compound	symmetry	case	observed	method	result
trigonal Pb2Mn11As6	P-3m1, no. 164	-	-	r2SCAN	formation energy from the elements -0.29 eV/atom
tetragonal SnHgTl2Te4	I-42m, no. 121	-	-	G₀W₀@r2SCAN (with r2SCAN's spin-orbit coupling added)	calculated min. direct gap (G0W0, incl. SOC) 0.90 eV; calculated G0W0+SOC direct–fundamental gap difference 0.34 eV
tetragonal ZnCd2MgSi4As8	P-4, no. 81	light: 638, lifetime: 1, gap: HSE06, bands: semilocal	-	a photovoltaic cell's simulation (drift-diffusion, with HSE06's gap and AMSET on r2SCAN's bands)	laser power converter efficiency at a wavelength of 638 nm 51.7 %; V_oc under 638 nm laser irradiation 1.29 V; zero-bias spectral responsivity (SR) at a laser wavelength of 638 nm 494 mA/W; PV cell fill factor under monochromatic laser light at 638 nm 81 %
monoclinic Ti3O5	C2/c, no. 15	-	Ti3O5 (C2/m): density = 4.24 g/cm³ (298 K)	r2SCAN+U	crystallographic density D_x 3.57 g/cm3; energy above the convex hull of competing phases 102 meV atom⁻¹
tetragonal Co2Fe3Si2	P-4m2, no. 115	-	-	r2SCAN	largest site-resolved magnetic moment 2.85 Bohr magnetons; J_s 1.27 T; Fermi-level spin polarization magnitude 8 %; energy gain of the FM state over the most stable alternative spin configuration 184 meV per magnetic atom
CaRuInGe2	Pnma	-	-	r2SCAN	crystallographic density D_x 6.44 g/cm3; energy above the convex hull of competing phases 74 meV atom⁻¹; cohesive energy (E_coh) 4.13 eV/atom; electronic DOS g(E_F) 0.43 per eV per atom
HfFeSi3	Pba2	-	-	r2SCAN	formation energy from the elements -0.42 eV/atom
GaMn2C MAX phase	P63/mmc, no. 194	double counting: fixed, bands: pbesol, kelvin: 600	-	PBEsol+DMFT at 600 K with a fixed double counting, paramagnetic	energy gap from paramagnetic DMFT 0.0 eV; ratio of the DMFT effective mass to the band mass 4.17; DMFT Sommerfeld coefficient C_el/T per formula unit 102.3 mJ/(mol K²); max. long-lived local moment m_z (DMFT, PM phase) 1.64 Bohr magnetons; largest equal-time local moment ⟨m_z²⟩^(1/2) from dynamical mean-field theory (DMFT) 2.46 Bohr magnetons